| formula | system | functional | average Al-N bond distance [Å] | shortest intermolecular hydrogen–hydrogen contact distance [Å] | nearest C–H distance between neighboring molecules [Å] | shortest intermolecular carbon–carbon contact distance [Å] | nearest Al–C distance between neighboring molecules [Å] |
|---|---|---|---|---|---|---|---|
| solid Al2(NEt2)2H4 | 2 formula units per primitive cell of the P21/c molecular crystal | rev-vdW-DF2 | 1.969 | 2.18 | 2.94 | 3.97 | 4.18 |